DFT results

- excess oxygen atom in a-Ni50Ta50, one simulation cell, top saddle of the lowest-energy percolating diffusion path, with Ni at 1.87 Å and Ta at 2.01, 2.05, 2.12 Å, ZPE neglected: r2SCAN (remark: not checked against measurements; for H in metallic glasses such barriers are mostly above the measured ones; a learned potential made the glass) Ea,perm (per atom, vs. triplet O2 gas) -1.83 eV
- an extra Cl atom in amorphous W2N, in one cell, at the highest saddle of the easiest endless path, with nearby atoms W 2.40, W 2.47, W 2.49, N 2.57, W 2.57, N 2.62, N 2.66, W 2.71, W 2.95 Å away, without zero-point energy: RPBE on rescaled r²SCAN geometries (remark: not checked against measurements; the glass itself settled at a saddle, which makes this unsure; for H in metallic glasses such barriers are mostly above the measured ones; a learned potential made the glass) activation energy Qp for permeation from gaseous Cl2 on a per-atom basis 4.04 eV
- excess oxygen atom in a-NbN, in one cell, at the highest saddle of the easiest endless path, with nearby atoms Nb 2.16, Nb 2.19, Nb 2.23, N 2.42, Nb 2.51, Nb 2.62, Nb 2.70 Å away, without zero-point energy: RPBE on rescaled r²SCAN geometries (remark: not checked against measurements; for H in metallic glasses such barriers are mostly above the measured ones; a learned potential made the glass) Ea,perm (per atom, vs. triplet O2 gas) -0.91 eV, diffusivity activation energy (Ea) 2.52 eV
- an extra Cl atom in amorphous TiN, mean over cells, without zero-point energy: PBEsol on rescaled r²SCAN geometries (remark: not checked against measurements; one hop may have a higher saddle; an unconverged hop may be higher; the chain of hops may not join up in DFT; for H in metallic glasses such barriers are mostly above the measured ones; a learned potential made the glass) activation energy Qp for permeation from gaseous Cl2 on a per-atom basis 2.15 eV
- excess fluorine atom in a-Ru37Ta37N26, single model, transition state limiting the easiest long-range path, neighbours Ta (2.09 Å), Ta (2.17 Å), N (2.40 Å), ZPE not included: RPBE on rescaled r²SCAN geometries (remark: not checked against measurements; for H in metallic glasses such barriers are mostly above the measured ones; a learned potential made the glass) activation energy Qp for permeation from gaseous F2 on a per-atom basis -0.95 eV, diffusivity activation energy (Ea) 2.57 eV
- excess oxygen atom in a-Ni50Zr50, one simulation cell, top saddle of the lowest-energy percolating diffusion path, with Ni at 1.92 Å and Zr at 2.05, 2.09, 2.45 Å, ZPE neglected: r2SCAN (remark: not checked against measurements; for H in metallic glasses such barriers are mostly above the measured ones; a learned potential made the glass) Ea,perm (per atom, vs. triplet O2 gas) -3.62 eV, diffusivity activation energy (Ea) 1.65 eV
- excess argon atom in a-Ti35Al15N50, averaged over cells, excluding ZPE: RPBE on rescaled r²SCAN geometries (remark: not checked against measurements; a cell of the glass isn't fully settled; the settled glass's own saddles weren't calculated, which makes the barrier unsure; an unconverged hop may be higher; for H in metallic glasses such barriers are mostly above the measured ones; a learned potential made the glass) activation energy of permeation per atom, from Ar gas 7.46 eV
- excess boron atom in a-Ti42Si8N50, in one cell, at the highest saddle of the easiest endless path, with nearby atoms N 1.50, N 1.52, Ti 2.13, Ti 2.13, Ti 2.27, Ti 2.34, Ti 2.47, Ti 2.65 Å away, without zero-point energy: RPBE on rescaled r²SCAN geometries (remark: not checked against measurements; for H in metallic glasses such barriers are mostly above the measured ones; a learned potential made the glass) activation energy of permeation per atom, relative to α-rhombohedral B 2.20 eV
- an extra S atom in amorphous TaN, in one cell, at the highest saddle of the easiest endless path, with nearby atoms N 1.65, Ta 2.42, Ta 2.59, Ta 2.60, Ta 2.67, Ta 2.86, Ta 3.05, Ta 3.07 Å away, without zero-point energy: RPBE on rescaled r²SCAN geometries (remark: not checked against measurements; the glass itself settled at a saddle, which makes this unsure; for H in metallic glasses such barriers are mostly above the measured ones; a learned potential made the glass) Ea,perm (per atom, vs. triplet S2 gas) 2.73 eV
- excess hydrogen atom in a-Ru37Ta37N26, one model cell, saddle point controlling the easiest unbounded migration path, neighbouring Ru (1.67 Å) and Ta (1.78, 1.81 Å), no ZPE: RPBE on rescaled r²SCAN geometries (remark: not checked against measurements; for H in metallic glasses such barriers are mostly above the measured ones; a learned potential made the glass) activation energy Qp for permeation from gaseous H2 on a per-atom basis 0.53 eV, diffusivity activation energy (Ea) 0.54 eV
- excess oxygen atom in a-Cu50Ta50, one simulation cell, top saddle of the lowest-energy percolating diffusion path, with Cu at 1.93 Å and Ta at 2.01, 2.06, 2.36 Å, ZPE neglected: RPBE on rescaled r²SCAN geometries (remark: not checked against measurements; for H in metallic glasses such barriers are mostly above the measured ones; a learned potential made the glass) Ea,perm (per atom, vs. triplet O2 gas) -1.63 eV, diffusivity activation energy (Ea) 1.73 eV
- excess helium atom in a-Ti35Si22N43, in one cell, at the highest saddle of the easiest endless path, with nearby atoms N 1.99, Ti 1.99, N 2.03, Ti 2.30, Ti 2.43 Å away, without zero-point energy: PBEsol on rescaled r²SCAN geometries (remark: not checked against measurements; for H in metallic glasses such barriers are mostly above the measured ones; a learned potential made the glass) activation energy of permeation per atom, from He gas 2.53 eV
- excess sulfur atom in a-Ta4N5, single cell, highest barrier point of the minimum-energy percolating path, neighbor list N 1.60, Ta 2.45, 2.47, 2.66, 2.92, 3.12 Å, no zero-point correction: r2SCAN (remark: not checked against measurements; for H in metallic glasses such barriers are mostly above the measured ones; a learned potential made the glass) Ea,perm (per atom, vs. triplet S2 gas) 2.82 eV
- excess fluorine atom in a-W4N, highest transition state along the easiest infinite diffusion path in a single cell, W neighbor distances 2.05/2.07/2.50 Å, no ZPVE: r2SCAN (remark: not checked against measurements; an unconverged hop may be higher; for H in metallic glasses such barriers are mostly above the measured ones; a learned potential made the glass) activation energy Qp for permeation from gaseous F2 on a per-atom basis 0.30 eV
- excess nitrogen atom in a-W64B20N16, highest transition state along the easiest infinite diffusion path in a single cell, W neighbor distances 1.98/2.00/2.12 Å, no ZPVE: PBEsol on rescaled r²SCAN geometries (remark: not checked against measurements; a cell of the glass isn't fully settled; the settled glass's own saddles weren't calculated, which makes the barrier unsure; exchange with the host's own atoms wasn't searched, and may be easier; for H in metallic glasses such barriers are mostly above the measured ones; a learned potential made the glass) activation energy Qp for permeation from gaseous N2 on a per-atom basis 0.90 eV
- excess boron atom in a-Ti35Si22N43, averaged over cells, excluding ZPE: RPBE on rescaled r²SCAN geometries (remark: not checked against measurements; an unconverged hop may be higher; for H in metallic glasses such barriers are mostly above the measured ones; a learned potential made the glass) activation energy of permeation per atom, relative to α-rhombohedral B 1.93 eV
- an extra C atom in amorphous Ti35Al15N50, in one cell, at the highest saddle of the easiest endless path, with nearby atoms N 1.90, Ti 1.94, Ti 2.15, Ti 2.19 Å away, without zero-point energy: r2SCAN (remark: not checked against measurements; for H in metallic glasses such barriers are mostly above the measured ones; a learned potential made the glass) Ea,perm per atom (diamond reference) 2.58 eV
- excess sulfur atom in a-TiSi, one simulation cell, top saddle of the lowest-energy percolating diffusion path, with Si at 2.20 Å and Ti at 2.25, 2.32, 2.33 Å, ZPE neglected: RPBE on rescaled r²SCAN geometries (remark: not checked against measurements; one hop may have a higher saddle; an unconverged hop may be higher; for H in metallic glasses such barriers are mostly above the measured ones; a learned potential made the glass) Ea,perm (per atom, vs. triplet S2 gas) 0.78 eV
- an extra F atom in amorphous Cu50Ta50, mean over cells, without zero-point energy: RPBE on rescaled r²SCAN geometries (remark: not checked against measurements; for H in metallic glasses such barriers are mostly above the measured ones; a learned potential made the glass) activation energy Qp for permeation from gaseous F2 on a per-atom basis -0.60 eV, diffusivity activation energy (Ea) 1.36 eV
- excess fluorine atom in a-Ta4N, single cell, bottleneck of the minimum-barrier percolating pathway, d(Ta) = 2.15, 2.17, 2.23, 2.30 Å, no zero-point correction: RPBE on rescaled r²SCAN geometries (remark: not checked against measurements; for H in metallic glasses such barriers are mostly above the measured ones; a learned potential made the glass) activation energy Qp for permeation from gaseous F2 on a per-atom basis -0.69 eV
- excess helium atom in a-TaN, in one cell, at the highest saddle of the easiest endless path, with nearby atoms N 1.92, Ta 1.93, N 1.94, Ta 2.02, Ta 2.05, N 2.13 Å away, without zero-point energy: r2SCAN (remark: not checked against measurements; the chain of hops may not join up in DFT; for H in metallic glasses such barriers are mostly above the measured ones; a learned potential made the glass) activation energy of permeation per atom, from He gas 4.44 eV, diffusivity activation energy (Ea) 3.88 eV
- excess sulfur atom in a-WSi2, averaged over cells, excluding ZPE: r2SCAN (remark: not checked against measurements; for H in metallic glasses such barriers are mostly above the measured ones; a learned potential made the glass) Ea,perm (per atom, vs. triplet S2 gas) 2.62 eV
- an extra Cl atom in amorphous Al60Ti40, mean over cells, without zero-point energy: r2SCAN (remark: not checked against measurements; the chain of hops may not join up in DFT; for H in metallic glasses such barriers are mostly above the measured ones; a learned potential made the glass) activation energy Qp for permeation from gaseous Cl2 on a per-atom basis 1.40 eV
- an extra B atom in amorphous Al60Ti40, mean over cells, without zero-point energy: PBEsol on rescaled r²SCAN geometries (remark: not checked against measurements; a learned potential made the glass) activation energy of permeation per atom, relative to α-rhombohedral B 1.15 eV
- an extra H atom in amorphous Ta4N, in one cell, at the highest saddle of the easiest endless path, with nearby atoms Ta 1.89, Ta 1.90, Ta 1.92 Å away, without zero-point energy: RPBE on rescaled r²SCAN geometries (remark: not checked against measurements; for H in metallic glasses such barriers are mostly above the measured ones; a learned potential made the glass) activation energy Qp for permeation from gaseous H2 on a per-atom basis 0.26 eV, diffusivity activation energy (Ea) 0.55 eV
- an extra O atom in amorphous Zr41Si11N48, mean over cells, without zero-point energy: RPBE on rescaled r²SCAN geometries (remark: not checked against measurements; leaves out a cell with no converged saddle; for H in metallic glasses such barriers are mostly above the measured ones; a learned potential made the glass) Ea,perm (per atom, vs. triplet O2 gas) -1.89 eV
- an extra O atom in amorphous ZrB2, in one cell, at the highest saddle of the easiest endless path, with nearby atoms B 1.43, Zr 2.06, Zr 2.08 Å away, without zero-point energy: RPBE on rescaled r²SCAN geometries (remark: not checked against measurements; for H in metallic glasses such barriers are mostly above the measured ones; a learned potential made the glass) Ea,perm (per atom, vs. triplet O2 gas) -1.22 eV, diffusivity activation energy (Ea) 2.34 eV
- excess carbon atom in a-TiN, single cell, highest barrier point of the minimum-energy percolating path, neighbor list N 1.44, Ti 2.00, 2.08, 2.24, 2.26, 2.35 Å, no zero-point correction: RPBE on rescaled r²SCAN geometries (remark: not checked against measurements; for H in metallic glasses such barriers are mostly above the measured ones; a learned potential made the glass) Ea,perm per atom (diamond reference) 3.05 eV
- excess sulfur atom in a-TiN, in one cell, at the highest saddle of the easiest endless path, with nearby atoms N 1.66, Ti 2.29, Ti 2.35, Ti 2.47, Ti 2.82 Å away, without zero-point energy: PBEsol on rescaled r²SCAN geometries (remark: not checked against measurements; one hop may have a higher saddle; for H in metallic glasses such barriers are mostly above the measured ones; a learned potential made the glass) Ea,perm (per atom, vs. triplet S2 gas) 1.67 eV